Computed values

crystal; space group; functional; E_f [eV atom⁻¹]; observed
tetragonal Rb₂ScAlAs₄; #84; r2SCAN+rVV10; -0.66; -
tetragonal MgZnGe; #129; r²SCAN; -0.12; -
rhombohedral Ba₃UO₆; #148; r²SCAN; -3.28; Ba3UO6 (phase not stated): formation enthalpy = -3210.4 kJ/mol, or -3.3274 eV/atom (298.15 K, solution calorimetry)
orthorhombic CsNbWO₆; #46; r²SCAN; -2.65; -
tetragonal Ba₂AuTl; #123; r²SCAN; -0.62; -
monoclinic AuSnAs; #9; optB86b-vdW; -0.11; -
monoclinic Ba₃Ge₂SiO₉; #15; r2SCAN+rVV10; -2.79; -
tetragonal CsSn₂IBr₄; #140; r2SCAN+rVV10; -1.09; -
tetragonal RbScO₂; #122; HSE; -2.77; -
AtO3H; P212121; r2SCAN+D4; -0.58; -
monoclinic K₂NbO₃(OH); #8; r²SCAN; -2.27; -
rhombohedral Li₅Sn₂; #166; r²SCAN; -0.44; formation enthalpy = -0.417 eV/atom (δ)
Sr3MgPt2; P21/m; r2SCAN+rVV10; -0.69; -
rhombohedral Sr₂CaAl₃; #166; r²SCAN; -0.11; -
tetragonal Ti₂CrFe₄Be; #123; GGA-PBEsol; -0.23; -
trigonal Sr₄IrPt₃; #164; r2SCAN+rVV10; -0.64; -